DFT results

Calculations on the reaction ZnF2* → ZnF* + F* on Ru(0001) with harmonic transition-state theory on r2SCAN+rVV10//rev-vdW-DF2 (remark: the same calculation in rev-vdW-DF2 missed its lab check on barriers; no saddle was found on the path) yield a log10 of the forward rate constant in s⁻¹ (200 °C) of 10.2, a log10 of the forward rate constant in s⁻¹ (300 °C) of 10.9, a log10 of the forward rate constant in s⁻¹ (400 °C) of 11.5, a log10 of the backward rate constant in s⁻¹ (300 °C, per site at unit coverages) of 10.7 and a log10 of the reaction probability per collision from the gas (300 °C) of 0.0.

Calculations on CCHCHCCCH2CC(ads) → CCHCHCCCHCC(ads) + H(ads) on the Ir(211) surface with harmonic transition-state theory on rev-vdW-DF2 (remark: this method missed its lab check on barriers) yield a log10 of the forward rate constant in s⁻¹ (200 °C) of 3.6, a log10 of the forward rate constant in s⁻¹ (300 °C) of 5.3, a log10 of the forward rate constant in s⁻¹ (400 °C) of 6.5 and a log10 of the backward rate constant in s⁻¹ (300 °C, per site at unit coverages) of 4.3.

With harmonic transition-state theory on optB88-vdW//rev-vdW-DF2, we obtain for CH2CHO* + O* -> CH2CO* + OH* on Mo (110) (remark: the same calculation in rev-vdW-DF2 missed its lab check on barriers) a log10 of the forward rate constant in s⁻¹ (200 °C, per site at unit coverages) of -3.4, a log10 of the forward rate constant in s⁻¹ (300 °C, per site at unit coverages) of -0.5, a log10 of the forward rate constant in s⁻¹ (400 °C, per site at unit coverages) of 1.6 and a log10 of the backward rate constant in s⁻¹ (300 °C, per site at unit coverages) of 6.5.

Calculations on decomposition of adsorbed CH3C(C)NH to adsorbed CH3CNH and adsorbed atomic carbon on the Rh(111) surface with harmonic transition-state theory on rev-vdW-DF2 (remark: this method missed its lab check on barriers) yield a log10 of the forward rate constant in s⁻¹ (200 °C) of 5.2, a log10 of the forward rate constant in s⁻¹ (300 °C) of 6.5, a log10 of the forward rate constant in s⁻¹ (400 °C) of 7.4 and a log10 of the backward rate constant in s⁻¹ (300 °C, per site at unit coverages) of 5.9.

Calculations on the reaction AlCpCl2* → AlCpCl* + Cl* on Al/Ni-terminated NiAl(110) with harmonic transition-state theory on RPBE//rev-vdW-DF2 yield a log10 of the forward rate constant in s⁻¹ (200 °C) of 8.6, a log10 of the forward rate constant in s⁻¹ (300 °C) of 9.4, a log10 of the forward rate constant in s⁻¹ (400 °C) of 9.9, a log10 of the backward rate constant in s⁻¹ (300 °C, per site at unit coverages) of 11.1 and a log10 of the reaction probability per collision from the gas (300 °C) of -5.5.

With harmonic transition-state theory on r2SCAN+rVV10//rev-vdW-DF2, we obtain for the reaction Ir(acac)(CO)2* → Ir(CH3C(O)CHC(CH2)O)(CO)2* + H* on Si-terminated IrSi(011) (axes b < a < c) (acac: acetylacetonate) (remark: the same calculation in rev-vdW-DF2 missed its lab check on barriers) a log10 of the forward rate constant in s⁻¹ (200 °C) of 9.6, a log10 of the forward rate constant in s⁻¹ (300 °C) of 10.0, a log10 of the forward rate constant in s⁻¹ (400 °C) of 10.2 and a log10 of the reaction probability per collision from the gas (300 °C) of 0.0.

Calculations on the reaction CH3CH* → CH3C* + H* on Ru/Si-terminated CsCl-type RuSi(110) with harmonic transition-state theory on optB88-vdW//rev-vdW-DF2 (remark: the same calculation in rev-vdW-DF2 missed its lab check on barriers) yield a log10 of the forward rate constant in s⁻¹ (200 °C) of 11.7, a log10 of the forward rate constant in s⁻¹ (300 °C) of 12.0, a log10 of the forward rate constant in s⁻¹ (400 °C) of 12.2 and a log10 of the backward rate constant in s⁻¹ (300 °C, per site at unit coverages) of 9.4.

With harmonic transition-state theory on rev-vdW-DF2, we obtain for CoH(PF3)4* → Co(PF3)4* + H* on the Si-terminated CoSi2(111) surface (remark: this method missed its lab check on barriers) a log10 of the forward rate constant in s⁻¹ (200 °C) of 5.1, a log10 of the forward rate constant in s⁻¹ (300 °C) of 6.6, a log10 of the forward rate constant in s⁻¹ (400 °C) of 7.6 and a log10 of the reaction probability per collision from the gas (300 °C) of -6.6.

Calculations on the reaction CNH* → CN* + H* on Al-terminated Al3Ta(110) with harmonic transition-state theory on RPBE//rev-vdW-DF2 yield a log10 of the forward rate constant in s⁻¹ (200 °C) of 3.2, a log10 of the forward rate constant in s⁻¹ (300 °C) of 4.9, a log10 of the forward rate constant in s⁻¹ (400 °C) of 6.1 and a log10 of the backward rate constant in s⁻¹ (300 °C, per site at unit coverages) of 4.2.

Calculations on acac* + HCOOH* → Hacac* + HCOO* on Cu(111) (Hacac: acetylacetone (enol), acac: acetylacetonate) with harmonic transition-state theory on rev-vdW-DF2 (remark: this method missed its lab check on barriers; no saddle, as the path falls straight to the products) yield a log10 of the forward rate constant in s⁻¹ (200 °C, per site at unit coverages) of 13.0, a log10 of the forward rate constant in s⁻¹ (300 °C, per site at unit coverages) of 13.0, a log10 of the forward rate constant in s⁻¹ (400 °C, per site at unit coverages) of 12.7 and a log10 of the backward rate constant in s⁻¹ (300 °C, per site at unit coverages) of 9.1.

With harmonic transition-state theory on RPBE//rev-vdW-DF2, we obtain for the reaction CH2CH* + O* → C2H2* + OH* on Ni(111) a log10 of the forward rate constant in s⁻¹ (200 °C, per site at unit coverages) of 2.9, a log10 of the forward rate constant in s⁻¹ (300 °C, per site at unit coverages) of 4.7, a log10 of the forward rate constant in s⁻¹ (400 °C, per site at unit coverages) of 6.0 and a log10 of the backward rate constant in s⁻¹ (300 °C, per site at unit coverages) of 1.5.

With harmonic transition-state theory on r2SCAN+rVV10//rev-vdW-DF2, we obtain for the reaction cyclo[CH(SiI2)CHCHCHCH]* → cyclo[CH(SiI)CHCHCHCH]* + I* on Si-terminated C54-TiSi2(111) (remark: the same calculation in rev-vdW-DF2 missed its lab check on barriers) a log10 of the forward rate constant in s⁻¹ (200 °C) of 11.5, a log10 of the forward rate constant in s⁻¹ (300 °C) of 11.7, a log10 of the forward rate constant in s⁻¹ (400 °C) of 11.8 and a log10 of the backward rate constant in s⁻¹ (300 °C, per site at unit coverages) of 10.0.

With harmonic transition-state theory on r2SCAN+rVV10//rev-vdW-DF2, we obtain for the elementary step CO* → C* + O* on CoAl(110) (Al/Co-terminated) (remark: the same calculation in rev-vdW-DF2 missed its lab check on barriers; the slab's lower magnetic state isn't used) a log10 of the forward rate constant in s⁻¹ (200 °C) of -9.0, a log10 of the forward rate constant in s⁻¹ (300 °C) of -5.3, a log10 of the forward rate constant in s⁻¹ (400 °C) of -2.8, a log10 of the backward rate constant in s⁻¹ (300 °C, per site at unit coverages) of -1.5 and a log10 of the reaction probability per collision from the gas (300 °C) of -0.1.

Calculations on Al(N(CH3)2)F_ads → Al(N(CH3)2)_ads + F_ads on Al3Ti(110) (Al termination) with harmonic transition-state theory on rev-vdW-DF2 (remark: this method missed its lab check on barriers) yield a log10 of the forward rate constant in s⁻¹ (200 °C) of 2.0, a log10 of the forward rate constant in s⁻¹ (300 °C) of 3.9, a log10 of the forward rate constant in s⁻¹ (400 °C) of 5.2 and a log10 of the backward rate constant in s⁻¹ (300 °C, per site at unit coverages) of 12.0.

Calculations on the reaction CH3OH* → CH3* + OH* on Si-terminated tetragonal WSi2(112) with harmonic transition-state theory on RPBE//rev-vdW-DF2 (remark: a structure isn't fully relaxed) yield a log10 of the forward rate constant in s⁻¹ (200 °C) of 6.4, a log10 of the forward rate constant in s⁻¹ (300 °C) of 7.7, a log10 of the forward rate constant in s⁻¹ (400 °C) of 8.6, a log10 of the backward rate constant in s⁻¹ (300 °C, per site at unit coverages) of -13.9 and a log10 of the reaction probability per collision from the gas (300 °C) of -7.2.

Calculations on SiH3Cl(ads) → SiH3(ads) + Cl(ads) on the W(110) surface with harmonic transition-state theory on optB88-vdW//rev-vdW-DF2 (remark: the same calculation in rev-vdW-DF2 missed its lab check on barriers; it probably has a faster way to split; only an estimate, as no saddle converged) yield a log10 of the forward rate constant in s⁻¹ (200 °C) of 10.9, a log10 of the forward rate constant in s⁻¹ (300 °C) of 11.3, a log10 of the forward rate constant in s⁻¹ (400 °C) of 11.6, a log10 of the backward rate constant in s⁻¹ (300 °C, per site at unit coverages) of 4.6 and a log10 of the reaction probability per collision from the gas (300 °C) of 0.0.

Calculations on CH3CCH2_ads → CH3CCH_ads + H_ads on aluminum-terminated theta-phase CuAl2(001) with harmonic transition-state theory on rev-vdW-DF2 (remark: this method missed its lab check on barriers) yield a log10 of the forward rate constant in s⁻¹ (200 °C) of 2.8, a log10 of the forward rate constant in s⁻¹ (300 °C) of 4.6, a log10 of the forward rate constant in s⁻¹ (400 °C) of 6.0 and a log10 of the backward rate constant in s⁻¹ (300 °C, per site at unit coverages) of 7.7.

With harmonic transition-state theory on RPBE//rev-vdW-DF2, we obtain for CH3C(CH3)OH(ads) → CH3C(CH3)O(ads) + H(ads) on the Co(0001) surface a log10 of the forward rate constant in s⁻¹ (200 °C) of 6.9, a log10 of the forward rate constant in s⁻¹ (300 °C) of 8.0, a log10 of the forward rate constant in s⁻¹ (400 °C) of 8.8 and a log10 of the backward rate constant in s⁻¹ (300 °C, per site at unit coverages) of 1.0.

Calculations on the MoF6* + Si* -> MoF5* + SiF* step on the Si-terminated tetragonal MoSi2(112) slab with harmonic transition-state theory on optB88-vdW//rev-vdW-DF2 (remark: the same calculation in rev-vdW-DF2 missed its lab check on barriers; the surface itself rearranges; a lower path, on which other bonds change too, may exist; only an estimate, as no saddle converged) yield a log10 of the forward rate constant in s⁻¹ (200 °C, per site at unit coverages) of -14.5, a log10 of the forward rate constant in s⁻¹ (300 °C, per site at unit coverages) of -10.0, a log10 of the forward rate constant in s⁻¹ (400 °C, per site at unit coverages) of -6.8 and a log10 of the backward rate constant in s⁻¹ (300 °C, per site at unit coverages) of -13.1.